Simulation summary

formula  system  theory  remark  result
CH$_2$C(O)CH$_2$O* + O* -> CH$_2$C(O)CHO* + OH* on Cu (111)  -  RPBE//rev-vdW-DF2  not checked against measurements  energy change of the surface reaction, each species adsorbed on its own -0.51 eV
amorphous InGaZnO$_4$ generated with a cooling rate of 270 K/ps  In atom (bonded to 5 O; to 6 O without the defect; 3.82 Å from the defect) at an O vacancy (charge +2; the missing O was bonded to 2 In and 1 Ga; nearest metals Ga at 2.1 Å, In at 2.4 Å, In at 2.8 Å, Ga at 3.5 Å and In at 3.8 Å)  r²SCAN  not checked against measurements; a learned potential made the glass; includes a lasting rearrangement of the glass; without the cell's charged background, about 0.2 eV higher per unit of positive charge; with the core hole its sign may differ  initial-state In 1s binding energy relative to the average for indium in the defect-free film 0.49 eV; initial-state ΔBE(In 1s) vs. the same atom without the defect 0.32 eV